{"compound": "3C-SiC", "space_group": "F-43m", "system": "Fe on Si's site, neutral", "method": "PBEsol (partly with r2SCAN force constants) + T-matrix and Boltzmann transport", "remark": "the same calculation in r2SCAN missed its lab check; may not be converged in the phonon mesh; from a small supercell, whose images affect the defect strongly", "threshold defect concentration (lowering the lattice thermal conductivity at 300 K by 10%) [cm⁻³]": 7e+18, "threshold defect concentration (lowering the lattice thermal conductivity at 300 K by 50%) [cm⁻³]": 1.4e+20}